Rb3CuMn2Br9 [P-3m1, no. 164] by r²SCAN+U+rVV10 → nearest neighbours (Cu–Br) 2.58 Å, nearest neighbours (Mn–Br) 2.62 Å, nearest neighbours (Rb–Br) 3.69 Å